At the PBEsol level, the (001) surface of monoclinic Au8SnZn2 (C2/m) (12.8 Å thick) shows a surface energy of 1.08 J/m^2.

According to PBEsol, Br substituting for Se (4-fold site) in CuSe (Cmcm) (1 in 18) has a density of states N(E) averaged over approximately EF ± 0.4 eV of 0.422 states/eV per atom.

At the HSE06 level, Ag4Au4Sn (Imm2) shows a density of states N(E) averaged over approximately EF ± 0.4 eV of 0.232 states/eV per atom and an energy of mixing ΔE_mix (reference states: Au8Sn and Ag8Sn, both in space group I4/mmm) of -45.23 meV atom⁻¹.

According to PBEsol, the (100) surface of tetragonal AgAuMn (I4mm) (6.6 Å thick) has an average nearest-neighbor distance ⟨dNN⟩ of 2.671 Å, a film thickness measured between the outermost atomic centers of 5.019 Å and a shortest interatomic distance of 2.627 Å.